## GdYO3 (Pnma)
DFT-r2SCAN results
bulk elastic modulus: 147 GPa

## KNaZnO2 (C2/c)
DFT-r2SCAN results
calculated E_g: 2.39 eV

## NbMnRuSi (F-43m)
DFT-r2SCAN results
DOS at E_F: 0.056 per eV per atom

## La2YAuTe5 (Cmc2_1)
r2SCAN+rVV10 results
principal EFG component V_zz at the Y site: -2.32 ×10²¹ V/m²
yttrium electric field gradient (EFG) asymmetry parameter: 0.64